Simulation summary

compound  system  functional  calculated energy gap Eg of the thin slab with its surface states prior to the reaction [eV]  slab valence band maximum (VBM) including surface states, relative to vacuum, before reaction [eV]  energy of the lowest unoccupied state of the initial slab, referenced to vacuum [eV]  calculated HOMO–LUMO gap of the thin slab with the reaction products adsorbed, including surface states [eV]
α-quartz SiO2(0001) with 9.7 geminal silanols per nm²  etch step (*O)2SiCl2 + Cl2(g) → (*O)SiCl3 + *OCl (Cl2 breaking the Si-O back bond), 1.44 nm² cell  HSE06-D3(BJ)//r2SCAN+rVV10  7.43  -9.07  -1.65  5.80